crystal & symmetry & case & functional & remark & result \\
\hline
isolated neutral P–Pb diatomic system & - & most stable electronic state found, E = 0 for the dissociated atoms & scalar-relativistic LDA & not checked against measurements & V(r = 0.7 Å) 607.3 eV; V(r = 0.8 Å) 369.0 eV; V(r = 0.9 Å) 227.3 eV \\
otherwise chlorine-covered germanium (001)-(2×1) surface & - & reaction GeH4(g) → GeH3* + H* (dissociative adsorption) at the two atoms of one dimer (bare Ge and bare Ge), cell cross-section 2.56 nm² parallel to the surface & transition-state theory on HSE06-D3(BJ)//r2SCAN+rVV10 & r2SCAN+rVV10 missed its lab check on barriers & log10 of the rate in s⁻¹ per unoccupied site for gas-phase reactant at 1 Torr crossing the barrier at 300 °C 1.0; log10 of the rate in s⁻¹ per unoccupied site for gas-phase reactant at 1 Torr crossing the barrier at 400 °C 1.3; log10 of the rate in s⁻¹ per unoccupied site for gas-phase reactant at 1 Torr crossing the barrier at 500 °C 1.6; log k (base 10, s⁻¹) referenced to the adsorbed state, T = 300 °C 4.5; log k (base 10, s⁻¹) referenced to the adsorbed state, T = 400 °C 5.7; log k (base 10, s⁻¹) referenced to the adsorbed state, T = 500 °C 6.6 \\
gas-phase dissociation HNsBu2⁺ → CH3CH2CHNHCH(CH3)CH2CH3 + CH3⁺ & - & parent molecule: di-sec-butylamine & ωB97M-V//ωB97X-D3(BJ) & not checked against measurements & dissociation energy D_0 5.54 eV \\
model 2 of the a-SiO2/a-InGaZnO4 interface with a nearby oxygen vacancy & - & at a depth of 1.7 Å in amorphous SiO2 from interface 1, 2-fold coordinated by Si, EF = E_VBM of a-InGaZnO4, relative to molecular O2 & HISS & one site in one model; not checked against measurements & defect formation energy in charge state 0 6.24 eV \\
CH3NC(C)O adsorbed on Ru(10-11) & - & - & rev-vdW-DF2 & - & net atoms-in-molecules (AIM) charge of the adsorbate -1.01 e; ΔWF on adsorption, 0.93 nm² per adsorbate 0.14 eV; top harmonic vibrational frequency of the adsorbed species 3008 cm^-1 \\
amorphous In-Ga-Zn-O (In:Ga:Zn = 5:1:6) & - & Zn atom (bonded to 4 O; 2.78 Å from the defect) at interstitial H (charge +1; as a hydroxyl; nearest metals In at 2.5 Å, In at 2.7 Å, In at 2.7 Å, Zn at 2.8 Å and Zn at 3.0 Å) & HSE06 on r2SCAN geometries & such values missed their lab check; a learned potential made the glass & ⁶⁷Zn quadrupolar coupling constant C_Q 24.3 MHz \\
alpha-quartz SiO2 & P3221 & Os on Si's site, net spin 3 μB at charge -1 and 2 μB at charge -2, in a metastable form at charge -1 & HISS & - & ΔQ in the one-dimensional configuration coordinate diagram (-1/-2) 5.95 amu^½ Å; maximum atomic displacement between charge states -1 and -2 0.49 angstrom \\
tetragonal (P42/nmc) ZrO2 co-doped with Gd on 3.12% and Sc on 3.12% of the cation sites, with compensating vacancies on 1.56% of the O sites & - & cell and ions relaxed to zero stress, single Zr30GdScO63 SQS cell & PBEsol & the same calculation in r2SCAN+rVV10 missed its lab check & total energy difference with respect to the polar Pca2_1 polymorph 0.3 meV per formula unit \\